Computed values

With r2SCAN+rVV10, we obtain for the (110) surface of Cd3ZnSe4 (P-43m) an E_surf of 0.49 J/m2.
With DFT (r2SCAN), we obtain for TiTaAlC (P-3m1) a bulk modulus B0 of 176 GPa.
With DFT (r2SCAN), we obtain for Ir2Ca2Ge (#71) a crystallographic density Dx of 8.75 g cm⁻³, a formation energy with respect to competing phases of 73 meV per atom, a cohesive energy Ec of 5.10 eV/atom and an electronic density of states at the Fermi level N(EF) of 0.54 per eV per atom.
With DFT (r2SCAN), we obtain for AlGaZnS4(101) surface (#82) (remark: may be polar) an E_surf of 0.66 J/m2.
Calculations on the (001) surface of NaLiS (P4/nmm) with DFT (r2SCAN) yield a VBM depth below vacuum of 3.83 eV.
Calculations on IrRuO4 (#65) with DFT (r2SCAN) yield a rigidity modulus of 108 GPa and a Young's modulus (Y) of 288 GPa.
Calculations on the (001) surface of La2Co2O3Se2 (I4/mmm) with DFT (r2SCAN) yield an E_surf of 0.86 J/m2.
Calculations on BaSiF6 (#166) with hybrid DFT (HSE06) yield a computed direct band gap of 10.16 eV.